First-principles data

With GLLB-SC, we obtain for Y2AlBN4 (space group Cm) (at 7.5 GPa) a harmonic mean of the directional hole effective masses of 2.052 m_e.